Relaxed structures from a DFT study of Be on B's site next to C on N's site in BN (F-43m)

They can include metastable forms, forms that only their symmetry keeps from distorting, and reference structures, such as a clean host or a free molecule. Many lattices were held, and may come from another functional. Learned potentials proposed many of the starting structures, and made any amorphous part.

A supercell with the defect (107 B, 1 Be, 1 C and 107 N atoms, charge -1, net moment 1 μB), relaxed in HSE06:
216
Lattice="0 10.8294 0 -10.8294 0 0 0 0 10.8294" pbc="T T T"
B -7.22 0.001 0
B -0.029 0.011 0.01
B -9.024 1.805 0
B -5.414 1.806 -0.001
B -7.219 3.61 -0.001
B -3.612 3.611 0
B 0 3.609 0
B -5.414 5.413 0
B -1.807 5.412 0.004
B -3.613 7.217 0.004
B -0.015 7.216 0.007
B -9.014 8.995 0.01
B -5.415 9.024 0
B -1.809 9.01 0.007
N -9.927 0.922 0.922
N -6.314 0.904 0.904
N -2.712 0.904 0.904
N -8.12 2.71 0.904
N -4.513 2.708 0.903
N -0.905 2.711 0.905
N -9.927 4.511 0.904
N -6.316 4.511 0.903
N -2.711 4.51 0.906
N -8.12 6.313 0.904
N -4.515 6.313 0.906
N -0.906 6.301 0.918
N -9.927 8.102 0.92
N -6.314 8.119 0.905
N -2.723 8.118 0.918
N -8.103 9.927 0.922
N -4.514 9.927 0.904
N -0.922 9.927 0.92
B -9.024 0.001 1.804
B -5.414 0 1.805
B -7.22 1.805 1.804
B -3.61 1.804 1.804
B 0 1.81 1.81
B -9.024 3.61 1.805
B -5.415 3.609 1.804
B -1.806 3.609 1.806
B -7.22 5.414 1.804
B -3.611 5.414 1.807
B -0.003 5.41 1.809
B -9.029 7.214 1.808
B -5.415 7.218 1.806
B -1.808 7.216 1.809
B -7.214 9.024 1.81
B -3.614 9.021 1.809
B -0.001 9.023 1.8
B -1.81 10.825 1.808
N -8.12 0.904 2.71
N -4.513 0.904 2.708
N -0.906 0.905 2.71
N -9.927 2.712 2.712
N -6.317 2.708 2.707
N -2.709 2.708 2.708
N -8.121 4.511 2.707
N -4.513 4.511 2.708
N -0.904 4.51 2.712
N -9.927 6.31 2.714
N -6.316 6.315 2.708
N -2.71 6.314 2.712
N -8.119 8.119 2.711
N -4.515 8.12 2.712
N -0.905 8.119 2.711
N -9.927 9.927 2.707
N -6.312 9.927 2.712
N -2.714 9.927 2.714
B -7.219 0 3.61
B -3.612 0 3.61
B 0 0 3.608
B -9.024 1.806 3.61
B -5.415 1.805 3.609
B -1.806 1.806 3.609
B -7.22 3.609 3.609
B -3.61 3.61 3.61
B 0 3.611 3.611
B -9.024 5.413 3.61
B -5.414 5.415 3.61
B -1.805 5.415 3.612
B -7.218 7.218 3.609
B -3.609 7.22 3.612
B 0 7.219 3.611
B -9.024 9.024 3.608
B -5.413 9.024 3.611
B -1.805 9.025 3.611
N -9.927 0.904 4.51
N -6.317 0.904 4.511
N -2.711 0.906 4.509
N -8.121 2.708 4.511
N -4.513 2.709 4.511
N -0.904 2.712 4.509
N -9.926 4.51 4.51
N -6.316 4.511 4.511
N -2.708 4.513 4.513
N -8.118 6.313 4.509
N -4.511 6.316 4.513
N -0.902 6.317 4.514
N -9.925 8.121 4.511
N -6.312 8.12 4.509
N -2.708 8.122 4.514
N -8.12 9.927 4.51
N -4.514 9.928 4.51
N -0.904 9.928 4.511
B -5.414 0 5.412
B -1.807 0.005 5.411
B -7.22 1.804 5.414
B -3.611 1.807 5.413
B -0.003 1.81 5.41
B -9.024 3.61 5.412
B -5.414 3.61 5.414
B -1.805 3.613 5.415
B -10.826 5.413 5.412
B -7.217 5.414 5.413
B -3.607 5.417 5.416
B -9.019 7.217 5.411
B -5.412 7.22 5.415
B -1.8 7.224 5.42
B -10.828 9.027 5.419
B -7.214 9.021 5.41
B -3.612 9.028 5.412
B -9.027 10.827 5.416
N -8.12 0.904 6.312
N -4.515 0.906 6.313
N -0.906 0.918 6.301
N -9.927 2.714 6.31
N -6.316 2.708 6.315
N -2.71 2.713 6.314
N -8.118 4.509 6.313
N -4.511 4.513 6.316
N -0.903 4.514 6.316
N -9.922 6.305 6.304
N -6.312 6.314 6.314
N -2.705 6.319 6.319
N -8.106 8.118 6.301
N -4.511 8.122 6.316
N -0.899 8.125 6.318
N -9.927 9.927 6.314
N -6.311 9.927 6.31
N -2.72 9.931 6.304
B -3.613 0.005 7.216
B -0.014 0.008 7.216
B -9.029 1.809 7.214
B -5.415 1.806 7.218
B -1.808 1.809 7.216
B -7.218 3.609 7.218
B -3.609 3.613 7.219
B 0 3.612 7.218
B -9.019 5.412 7.216
B -5.412 5.415 7.219
B -1.8 5.42 7.224
B -10.808 7.219 7.219
B -7.215 7.216 7.216
B -3.604 7.224 7.224
B -9.017 9.01 7.216
B -5.413 9.025 7.218
B -1.806 9.046 7.218
B -7.216 10.825 7.214
N -9.927 0.921 8.102
N -6.314 0.905 8.119
N -2.724 0.918 8.118
N -8.119 2.711 8.119
N -4.515 2.712 8.12
N -0.905 2.711 8.119
N -9.926 4.511 8.121
N -6.312 4.51 8.12
N -2.708 4.514 8.122
N -8.106 6.301 8.118
N -4.511 6.317 8.122
N -0.899 6.318 8.125
N -9.866 8.073 8.073
N -6.313 8.12 8.119
N -2.707 8.126 8.125
N -8.104 9.927 8.102
N -4.513 9.928 8.121
N -0.951 9.988 8.073
B -9.014 0.011 8.995
B -5.415 0 9.024
B -1.808 0.008 9.009
B -7.214 1.811 9.024
B -3.614 1.81 9.021
B -0.002 1.801 9.023
B -9.024 3.609 9.024
B -5.413 3.611 9.024
B -1.805 3.612 9.024
B -10.827 5.419 9.026
B -7.214 5.41 9.021
B -3.612 5.413 9.027
B -9.016 7.216 9.01
B -5.413 7.219 9.024
B -1.806 7.219 9.046
B -7.224 9.023 9.023
B -3.606 9.027 9.026
Be -0.053 8.971 8.971
N -8.102 0.922 9.926
N -4.514 0.904 9.927
N -0.922 0.92 9.927
N -9.927 2.708 9.927
N -6.312 2.712 9.927
N -2.714 2.714 9.927
N -8.12 4.511 9.927
N -4.514 4.51 9.928
N -0.904 4.511 9.928
N -9.927 6.314 9.927
N -6.311 6.31 9.927
N -2.72 6.305 9.931
N -8.104 8.102 9.927
N -4.513 8.121 9.928
N -6.317 9.927 9.927
N -2.71 9.927 9.927
N -0.951 8.074 9.988
C -9.832 10.022 10.021
B -1.81 1.809 10.825
B -9.027 5.417 10.827
B -7.216 7.214 10.825
B -3.607 10.828 10.827
